First-principles data

With PBEsol, we obtain for Co$_2$Cu(11$\bar{2}$0) [P$\bar{3}$m1] (film thickness 4.9 Å) a net magnetic moment of 1.14 μB per atom.
With LDA, we obtain for MnPS$_3$ [C2/m] (remark: not the ground state) a net magnetic moment of 0.99 μB per atom.
With PBEsol, we obtain for D019 Fe$_3$Ga(0001) (film thickness 8.2 Å) a net magnetic moment of 1.74 μB per atom.
With PBE, we obtain for a sheet of VCrCl6 [R3] (1 layer) a net magnetic moment of 0.62 μB per atom.
Calculations on Ni(111) (film thickness 5.9 Å) with LDA yield a net magnetic moment of 0.72 μB per atom.
Calculations on FeAlF$_5$(100) [Immm] (film thickness 5.4 Å) with PBE yield a net magnetic moment of 0.57 μB per atom.
Calculations on MnNiP(010) [Pnma] (film thickness 3.4 Å) with LDA yield a net magnetic moment of 1.21 μB per atom.
With LDA, we obtain for a 2D sheet of VSnSe$_4$ [P2/m] (number of layers: 1) a net magnetic moment of 0.15 μB per atom.